DFT results

According to BEEF-vdW on rev-vdW-DF2 geometries, an ordered monolayer of the thiol C11H25NS (R-SH → RS* + ½ H2, R = 11-aminoundecyl) on clean copper (111) surface (molecular coverage 3.64 nm⁻², 1 per periodic cell) (remark: this kind of calculation missed its lab check; without the metal adatoms that real thiolates bind; such changes were mostly too negative) has a change in work function on coating of -0.21 eV.